compound; symmetry; case; method; remark; result
monoclinic Ti2PtPdSi4; Pm, No. 6; -; PBEsol; -; average DOS within approximately ±0.2 eV of the Fermi level 0.438 states/eV per atom
orthorhombic TaNb3O8; Pmmm, No. 47; +1.5% biaxial strain in (001), no Poisson relaxation; MACE-MPA-0 (machine-learned potential); -; "strain energy E_s 8.317 meV/atom; direction-averaged in-plane stress σ_ip (positive for tension) 6.950 GPa"
monoclinic NaAgCuF4; Pc, No. 7; -; PBEsol+U; doubtful; effective mass of electrons 2.92 m0
tetragonal SrCaRu2O6; I-42m, No. 121; under biaxial strain of +2% in the (001) plane; PBEsol; -; "average DOS within approximately ±0.2 eV of the Fermi level 0.757 states/eV per atom; spin polarization P close to the Fermi level -23.29 %; largest on-site spin moment 0.280 μ_B; strain energy E_s 1.930 meV/atom; direction-averaged in-plane stress σ_ip (positive for tension) 1.091 GPa"